DFT (r2SCAN) run on Ga6PNSb4 [C222] finished: density = 5.536 g/cm³, mean distance to the nearest neighbour = 2.372 Å, lattice constant a = 5.762 Å, lattice constant b = 17.17 Å, lattice constant c = 5.763 Å, mean distance from N to its 4 nearest neighbours = 2.080 Å
DFT (r2SCAN) run on CsRbPtH2 [R3m] finished: density = 4.544 g/cm³, mean distance to the nearest neighbour = 2.175 Å, lattice constant a = 5.394 Å, lattice constant c = 18.08 Å, mean distance from the Cs site to its 7 nearest neighbours = 3.229 Å
hybrid DFT (HSE06) run on CdMn2ZrO6 [R3] finished: density = 5.895 g/cm³, mean distance to the nearest neighbour = 1.978 Å, lattice constant a = 5.268 Å, lattice constant c = 14.40 Å, mean distance from the Zr site to its 6 nearest neighbours = 2.100 Å
DFT (r2SCAN) run on Cr2GaC [R3m] finished: density = 7.090 g/cm³, mean distance to the nearest neighbour = 2.118 Å, lattice constant a = 2.836 Å, lattice constant c = 18.74 Å, mean distance from the Cr site to its 3 nearest neighbours = 1.952 Å; vs measured: Cr2GaC (P63/mmc): density = 6.81 g/cm³ (theoretical density from lattice parameters)